First-principles data

MACE-MPA-0 (machine-learned potential) gives Sc₃GeN (P4/mbm, No. 127) a volume of 16.6 Å³/atom.